Calculated properties

- Li6O2ClBr (P4/mmm): DFT-LDA minimum optical phonon frequency ω_min at the Γ point (imaginary modes negative) 117.4 cm⁻¹, mean high-frequency relative permittivity 3.528, zero-frequency electronic refractive index (directional average) 1.878, extraordinary minus ordinary refractive index -0.004
- CaLa4ZnSe8 (I-4): DFT (PBE) formation enthalpy -1.8 eV atom⁻¹
- SiZrCN (P4/mmm): DFT (PBE) C13 83.75 GPa, C33 313.0 GPa, C44 101.9 GPa, VRH Poisson's ratio 0.208, longitudinal wave velocity of the polycrystalline aggregate 8.706 km/s, aggregate shear-wave velocity VS 5.284 km/s
- As2SeTe2 (R3m): PBE+D3(BJ) bulk modulus B 52 GPa
- Sc8InGaAl2N12 (P-1): DFT (PBE) (remark: doubtful) εs 49
- Ca2TiSnO6 (P4/mmm): rigid-ion Morse (force field) (remark: without LO-TO splitting) ω_max(Γ) 861 cm⁻¹
- PbSnP2 (R3m), +4.5% biaxial strain in the (0001) plane: PBE+D3(BJ) (remark: doubtful) E(ε) − E(0) 27.88 meV/atom
- ZnSiPAs (I2_12_12_1): DFT-LDA calculated smallest direct gap 1.143 eV